First-principles data

compound & symmetry & method & remark & energy of mixing from Al2PAs and Ga2PAs in the R3m structure [meV/atom] \\
\hline
AlGaPAs & R3m & PET-OMat-S (machine-learned potential) & doubtful: the cell and its end members may not have kept one structure & 8.764 \\
AlGa$_{5}$P$_{3}$As$_{3}$ & Cm & PBEsol+D3 & doubtful: it includes the strain energy of another functional's geometry & 4.737 \\